Computed values

With CHGNet 0.3.0 (machine-learned potential), we obtain for L10 NiFe (uniaxial strain ε = +1.5% along [110]) a frequency of the lowest Γ-point optical mode (negative values denote imaginary frequencies) of 130.0 cm⁻¹.

With r2SCAN, we obtain for InCu₅Sn₂ (space group Pmm2, No. 25) a density of 8.566 g cm⁻³, an average nearest-neighbor distance ⟨dNN⟩ of 2.610 Å, an a of 4.231 Å, a lattice parameter b of 6.221 Å, a c of 4.935 Å and an average distance from the In site to its 12 nearest neighbors of 3.025 Å.

With PET-OMAD-S (machine-learned potential), we obtain for Ga4NPAs2 (space group Pmm2) a V/N of 19 Å³/atom.

With r2SCAN, we obtain for InAl3P3Sb (space group Pmm2) a calculated smallest direct gap of 1.253 eV.

With HSE06+D3(BJ), we obtain for NbMoWReSe₈ (space group Pmm2, No. 25) a N(E) within ~0.4 eV of EF of 0.275 states/eV per atom.

Calculations on In₃Al₅PAs₇ (space group R3m, No. 160) with r2SCAN yield a calculated energy band gap of 1.1 eV.

Calculations on Bi₅SiS₅ (space group C2/m, No. 12) with r2SCAN yield an optical reflectivity at a wavelength of 589 nm of 56.85 %, an index of refraction at 589 nm of 3.682, an extinction coefficient at 589 nm of 3.495, an index of refraction at 193 nm of 0.849 and an extinction coefficient at 193 nm of 1.351.

With SevenNet-l3i5 (machine-learned potential), we obtain for FeRu₃ (space group I4/mmm, No. 139) (remark: not the ground state) a Voigt–Reuss–Hill shear modulus of 81.50 GPa, an aggregate Young's modulus Y (VRH) of 222.5 GPa, a c11 of 329.8 GPa, a c12 of 278.8 GPa, a c13 of 225.4 GPa and a c33 of 353.3 GPa.

Calculations on Hf5ZrC2 (space group C2) (on the lattice of Hf5ZrO2) with r2SCAN yield an average nearest-neighbor distance ⟨dNN⟩ of 2.236 Å and an average distance from the C site to its 6 nearest neighbors of 2.241 Å.

With r²SCAN+D3(BJ), we obtain for Hf₂SnS₄Te₂ (space group P3m1, No. 156) a formation energy of -1.2 eV atom⁻¹.

With TM, we obtain for Zr₃SnSi (space group Cmmm, No. 65) a N(E) within ~0.2 eV of EF of 0.795 states/eV per atom.

With HSE06, we obtain for SrMgAg₂In₂ (space group P3̄m1, No. 164) ((0001)-plane biaxial strain: -0.5%) a calculated energy band gap of 0.0 eV.